First-principles data

[HISS] C20H16Br2 (P-1), -0.75% biaxial strain in the (001) plane: calculated electronic band gap = 4.54 eV
[B1WC] CaY2ZrO6 (R3): calculated electronic band gap = 6.07 eV
[TM] MnO4 (#10), spin-paired calculation: calculated electronic band gap = 0.00 eV
[LDA] TiMo3Se6Te2 (#44), under an applied pressure of 8 GPa: calculated electronic band gap = 0.00 eV
[HSE06] Au3Ag6In2 (#12): calculated electronic band gap = 0.00 eV
[r2SCANh] C14H14Cl2N2OZn (#2), under an applied pressure of 1 GPa: calculated electronic band gap = 2.52 eV
[LDA] C7H3F2N (#11): calculated electronic band gap = 3.23 eV
[r2SCAN] PtAu3Cu2Al10 (#38): calculated electronic band gap = 0.00 eV
[HSE06] LaHfSbO6 (#149), under biaxial strain of +0.5% in the (11-20) plane: calculated electronic band gap = 5.21 eV
[LDA (VWN)] PdNi2Cd (#123): calculated electronic band gap = 0.00 eV
[HSEsol+SOC] In3Ag2Co2Sb3 (#156), uniaxial [1-100] strain of -2.4%: calculated electronic band gap = 0.00 eV
[PBE0] YRhH6 (#166), uniaxial [0001] strain of -1%: calculated electronic band gap = 2.62 eV